DFT results

crystal, symmetry, case, theory, distance from Ni to its nearest atom (in the bulk) [Å], Löwdin charge of Ni (in the bulk) [e]
Mo, Im-3m, "Ni on Mo's site at the 1/2⟨111⟩ edge dislocation, Burgers vector 1/2⟨111⟩, line along ⟨112⟩, glide plane (110), one defect per 7.7 Å of line", DFT (PBEsol), 2.71, 0.43